| crystal | functional | shortest adatom–Pd bond length at the global-minimum site [Å] | z_ad − z_top(clean) at the lowest-energy site [Å] | Bader charge at the most stable site [e] | absolute value of the Hirshfeld-projected spin moment on the adatom, most stable site [Bohr magnetons] | energy in the hcp hollow less that in the fcc hollow [eV] |
|---|---|---|---|---|---|---|
| Ni adatom on Pd(111) | DFT (PBEsol) | 2.38 | 1.74 | 0.29 | 1.07 | 0.010 |